DFT results

Within MACE-MPA-0+D3(BJ) (machine-learned potential), CdI2-type HfSe2 (shear strain of +1.5% between the [1-100] and [0001] directions) is found to have an energy relative to the unstrained cell of 0.215 meV/atom and a shear stress of 0.188 GPa.
Within DFT-r2SCAN, rhombohedral InGaZnO4 [#160] (+1% (10-10) biaxial strain) is found to have an energy relative to the unstrained cell of 1.705 meV/atom and a mean in-plane stress, positive in tension of 2.443 GPa.
Within PET-OMat-S (machine-learned potential), monoclinic SrAl2O4 [#5] (+1.5% (010) biaxial strain) is found to have an energy relative to the unstrained cell of 2.780 meV/atom and a mean in-plane stress, positive in tension of 2.027 GPa.
Within DFT-r2SCAN, zinc blende GaSb (+3% (110) biaxial strain) is found to have an energy relative to the unstrained cell of 18.11 meV/atom and a mean in-plane stress, positive in tension of 3.180 GPa.
orthorhombic Mg5Y [#65] (shear strain of +2.4% between the [001] and [100] directions) was studied in PET-OMAD-S (machine-learned potential), where its energy relative to the unstrained cell equals 1.339 meV/atom and its shear stress equals 0.746 GPa.
Within PET-MAD-S 1.6 (machine-learned potential), AgCu2I4 [P-42m] (-2.4% biaxial strain in the (001) plane) is found to have an energy relative to the unstrained cell of 2.363 meV/atom and a mean in-plane stress, positive in tension of -0.485 GPa.
cubic Ti3Sn [#221] (uniaxially strained by +0.5% along [111]) was studied in PET-MAD-S 1.6 (machine-learned potential), where its energy relative to the unstrained cell equals 0.182 meV/atom and its uniaxial stress, positive in tension equals 0.725 GPa.
Within DFT-r2SCAN, monoclinic InGaSTe2 [#9] (-1.5% (001) biaxial strain) is found to have an energy relative to the unstrained cell of 2.570 meV/atom and a mean in-plane stress, positive in tension of -0.908 GPa.
Within DFT-PBEsol, zinc blende BeS (+2% (110) biaxial strain) is found to have an energy relative to the unstrained cell of 7.126 meV/atom and a mean in-plane stress, positive in tension of 4.194 GPa.
Within MACE-MPA-0 (machine-learned potential), orthorhombic Ti4Ta4SiGe3 [#38] (-1.2% (100) biaxial strain) is found to have an energy relative to the unstrained cell of 5.785 meV/atom and a mean in-plane stress, positive in tension of -4.619 GPa.
rhombohedral In2Al5As6Sb [#160] (-1.5% (0001) biaxial strain) was studied in r2SCAN+D3(BJ), where its energy relative to the unstrained cell equals 5.244 meV/atom and its mean in-plane stress, positive in tension equals -2.245 GPa.
orthorhombic Sr2CdSb2 [#36] (+1% [001] uniaxial strain, lateral dimensions fixed) was studied in PET-MAD-S 1.6 (machine-learned potential), where its energy relative to the unstrained cell equals 0.335 meV/atom and its uniaxial stress, positive in tension equals 0.323 GPa.
Within PET-OMat-S (machine-learned potential), cubic perovskite CsHgF3 (-2.4% (111) biaxial strain) is found to have an energy relative to the unstrained cell of 4.308 meV/atom and a mean in-plane stress, positive in tension of -1.403 GPa.
trigonal InGa3Te3S [#156] (+1% (0001) biaxial strain) was studied in SCAN+rVV10 (remark: doubtful: the cell isn't fully relaxed), where its energy relative to the unstrained cell equals 1.415 meV/atom and its mean in-plane stress, positive in tension equals 0.912 GPa.
Within DFT-r2SCAN, orthorhombic Al3GaP2As2 [#38] (uniaxially strained by -0.8% along [100]) is found to have an energy relative to the unstrained cell of 0.568 meV/atom and a uniaxial stress, positive in tension of -1.055 GPa.
Within MACE-MPA-0 (machine-learned potential), B3 AlAs (-0.5% (111) biaxial strain) is found to have an energy relative to the unstrained cell of 0.611 meV/atom and a mean in-plane stress, positive in tension of -0.842 GPa.
InS [R-3m] (-1% biaxial strain in the (0001) plane) was studied in DFT (LDA), where its energy relative to the unstrained cell equals 1.483 meV/atom and its mean in-plane stress, positive in tension equals -0.965 GPa.
Within SCAN+rVV10, orthorhombic Sc2Se3 [#71] (+1% [010] uniaxial strain, lateral dimensions fixed) is found to have an energy relative to the unstrained cell of 0.837 meV/atom and a uniaxial stress, positive in tension of 1.484 GPa.
rhombohedral ordered InP0.5As0.5 [#160] (+2% (0001) biaxial strain) was studied in DFT-PBEsol, where its energy relative to the unstrained cell equals 8.016 meV/atom and its mean in-plane stress, positive in tension equals 2.335 GPa.
Within DFT-PBEsol, cubic perovskite BaMoO3 (+2.4% (001) biaxial strain) (remark: doubtful) is found to have an energy relative to the unstrained cell of 15.03 meV/atom.
Within DFT-PBEsol, B20 RuSi (+1.5% (001) biaxial strain) is found to have an energy relative to the unstrained cell of 5.456 meV/atom and a mean in-plane stress, positive in tension of 4.487 GPa.
Si-III (shear strain of +3.6% between the [001] and [110] directions) was studied in spline MEAM (force field), where its energy relative to the unstrained cell equals 6.472 meV/atom and its shear stress equals 3.223 GPa.
Within vdW-DF2, InN [F-43m] (+1.6% biaxial strain in the (001) plane, other dimensions held) is found to have an energy relative to the unstrained cell of 5.466 meV/atom and a mean in-plane stress, positive in tension of 3.252 GPa.
hexagonal ordered Si0.5Sn0.5 [#187] (biaxially strained by +1.6% in the (0001) plane, cell otherwise fixed) was studied in DFT (LDA), where its energy relative to the unstrained cell equals 6.185 meV/atom and its mean in-plane stress, positive in tension equals 2.385 GPa.